First-principles data

Task: estimate the RS-DDH result for Mg2Sb2S4BrCl (space group Cm, monoclinic).
Answer: calculated band gap 2.87 eV

Task: estimate the DFT-PBEsol result for Na2YScSeS3 (space group Pm, monoclinic).
Answer: bulk modulus 49 GPa

Task: estimate the DFT-HSE06 result for IrRh2Si2 (space group C2/m).
Answer: volume 13.7 Å³ per atom

Q: What does DFT-r2SCAN give for BaAgGe3 (space group I4mm, tetragonal)?
A: The resistivity from phonons at 300 K (in the basal plane) is 14.30 μΩ cm, the resistivity from phonons at 300 K (along c) is 107.8 μΩ cm, the electron-phonon coupling constant λ is 0.386 and the electrons' mean free path at 300 K is 10.63 nm.

Task: estimate the DD-r2SCANH result for LaSc2Ga2N5 (space group R-3m, rhombohedral).
Answer: calculated smallest direct gap 1.661 eV

Task: estimate the HISS result for LaPdInGa2 (space group F222, orthorhombic).
Answer: volume 21.0 Å³ per atom

Task: estimate the MACE-MPA-0 (machine-learned potential) result for HfZrV10 (space group C2/m, monoclinic) (ε_biax = -1.6% in the (001) plane).
Answer: volume 14.8 Å³ per atom

Q: What does RPA@r2SCAN give for Ta2WB6 (space group R-3m, rhombohedral) (remark: doubtful: the cell and its end members may not have kept one structure)?
A: The energy of mixing from TaB2 and WB2 in the P6/mmm structure is 0.540 meV/atom.

Q: What does DSH give for BTaO4 (space group I41/amd)?
A: The calculated smallest direct gap is 6.018 eV.

Q: What does Hartree-Fock give for K3InCl6 (space group R-3, rhombohedral)?
A: The shear modulus (Hill average) is 6.92 GPa, the Young's modulus (Hill average) is 17.91 GPa, the elastic constant C11 is 25.95 GPa, the elastic constant C12 is 11.39 GPa, the elastic constant C13 is 8.52 GPa and the elastic constant C33 is 22.85 GPa.

Q: What does DFT-PBEsol give for CsK2InCl6 (space group R3, rhombohedral)?
A: The lowest optical phonon at the zone centre (negative if imaginary) is 40.45 cm⁻¹, the mean electronic relative permittivity is 2.563, the long-wavelength refractive index (mean over directions) is 1.601 and the birefringence (extraordinary less ordinary index) is -0.005.

Q: What does DFT-PBEsol give for HgMg5S3Se3 (space group P3m1)?
A: The elastic constant C13 is 36.07 GPa, the elastic constant C33 is 84.02 GPa, the elastic constant C44 is 13.40 GPa, the Poisson's ratio (Hill average) is 0.362, the longitudinal speed of sound in a polycrystal is 4.488 km/s and the transverse speed of sound in a polycrystal is 2.085 km/s.

Task: estimate the HSE06+D3 result for C2N2 (space group Pbca) (at 3 GPa).
Answer: lattice constant a 5.648 Å, lattice constant b 6.705 Å, lattice constant c 5.813 Å, density 1.570 g/cm³, mean distance to the nearest neighbour 1.151 Å and shortest distance from C to its first shell of neighbours 1.151 Å

Task: estimate the DFT-PBEsol result for Ti4P5 (space group I4/m, tetragonal).
Answer: formation energy -0.98 eV per atom

Q: What does mBEEF give for LuScIn2N4 (space group P2/m, monoclinic)?
A: The volume is 12.6 Å³ per atom.

Task: estimate the DFT-HSE06 result for Ag2In2SeS3 (space group Pm).
Answer: energy of mixing from AgInS2 and AgInSe2 in the Pmn21 structure -0.889 meV/atom